Computed values

Within HSE (25% exact exchange in Si, 33% in Ge), Ga-doped Si (10^19.8 cm⁻³) grown at 1200 °C is found to have an acceptor ionization energy EA of 0.0513 eV. Within DFT (r2SCAN), tetragonal TiSnO3 in I4/m is found to have a magnetic moment of 0.00 Bohr magnetons per atom. hexagonal La2Os2I in P-6m2 (face: (0 0 1)) was studied in DFT (r2SCAN), where its A({0001})/A_total from the Wulff construction equals 43 %. Within DFT (r2SCAN), tetragonal Y5Ni2Sn in I4/mcm is found to have a calculated band gap Eg of 0.00 eV. Experiment gives YAgSe2 (P212121) a density of 5.79 g/cm³ (orthorhombic, AgErSe2 type, X-ray density). orthorhombic YAgSe2 in P212121 was studied in r2SCAN+rVV10, where its density ρ equals 6.02 g/cm^3, its energy relative to competing phases equals 13 meV per atom and its cohesion energy equals 4.65 eV per atom. w-boron arsenide was studied in the study of doping limits (r2SCAN, against HSE06's band edges), where its p-type pinning level E_pin − E_VBM equals -1.28 eV and its depth of the n-type pinning level below the bottom of the conduction band equals -0.04 eV. CaBiO2I in Cmcm was studied in DFT (r2SCAN), where its atomic volume equals 21.7 Å3/atom. Within PBEsol Born-Oppenheimer dynamics, a recoiling tin atom in +1.4%-strained GaAs is found to have a threshold displacement energy of 9.27 eV. AlInP2 (thickness 0.68 um, dopant conc. 1E+15 cm-3) was studied in VASP (mBJ) (remark: an upper limit), where its log10 of the tunneling current density at breakdown equals -20 A/cm². Within PBE saddle and defect formation energies, polycrystalline Al containing 0.15% Y (grain size 200 nm, Σ5(310) boundaries) is found to have a host-metal activation energy in the covered boundary of 1.05 eV. Cr3Si-type triniobium aluminide was studied in DFT (PBE), where its magnetic moment equals 0.00 Bohr magnetons per atom. orthorhombic Ba2SrBr6 in Immm was studied in r2SCAN+rVV10, where its heat of formation equals -2.49 eV per atom.